compound	symmetry	case	method	result
Li2LaYTe4	P2/m	-	PET-MAD-S 1.6 (machine-learned potential)	cell volume per atom 30 Å³ per atom
KLuO2	P63/mmc	+2.25% shear strain between [1-100] and [11-20]	DFT (r2SCAN)	calculated Eg 4.2 eV
YSn3Sb4	Pm-3m	-	vdW-DF2	heat of formation -0.2 eV per atom
Mg7In	P-6m2	-	BEEF-vdW	lowest optical phonon frequency at Γ (imaginary shown as negative) 79.58 cm-1
TiSnO4	I41md	-	DFT (r2SCAN)	cell volume per atom 11 Å³ per atom
Sr2CdI6	P-31m	-	rVV10	VRH shear modulus G 6.60 GPa; E_VRH 17.31 GPa; elastic stiffness constant C11 29.22 GPa; elastic stiffness constant C12 10.21 GPa; elastic stiffness constant C13 9.74 GPa; elastic stiffness constant C33 20.95 GPa
LiH4WNS4	I-4	-	optPBE-vdW	heat of formation -0.6 eV per atom
Ti3Ru	Fm-3m	-	MACE-MPA-0 (machine-learned potential)	heat of formation -0.3 eV per atom